DFT results

compound & space group & case & functional & remark & result \\
\hline
Hf5Ge3Si2O20 & #82 & - & DFT (r2SCAN) & - & bulk modulus B0 245 GPa \\
Cu5O6 & #12 & - & r2SCAN+U+rVV10 & - & shear modulus G 27 GPa; Young's modulus E 75 GPa \\
Pt2AlGe & P21/c & (100) surface & DFT (PBEsol) & - & surface energy γ 1.26 J/m² \\
BeCuGePN4 & #82 & (213) slab & DFT (r2SCAN) & may be polar & surface energy γ 2.00 J/m² \\
Al2Zn5CdHgNi8 & #107 & - & DFT (r2SCAN) & - & net magnetic moment μ 0.00 Bohr magnetons per atom \\
MoW2Ta & #71 & - & DFT (r2SCAN) & - & bulk modulus B0 280 GPa \\
ordered TiGe1.5Si0.5 & #51 & interstitial H atom & DFT (r2SCAN) & - & Δμ_tot of the cell upon incorporation of a single H atom 0.00 μB \\
W2Sb4O13 & #1 & - & r2SCANh & - & calculated Eg^dir 2.66 eV; D_calc 6.94 g/cm³; energy relative to the most stable decomposition products 86 meV per atom \\
Hf7O8N4 & #2 & neutral Hf vacancy, Hf-rich conditions & DFT (r2SCAN) & - & formation energy 9.14 eV \\
MgTe2O5 & P42/nbc & - & DFT (r2SCAN) & - & shear modulus G 34 GPa; Young's modulus E 85 GPa \\
Bi4Te3Se3 & R3m & - & HSE06+D3 & - & calculated electronic band gap 0.40 eV \\
Sc2BeCO2 & #186 & (10-10) slab & DFT (r2SCAN) & - & valence band maximum below the vacuum level 4.32 eV \\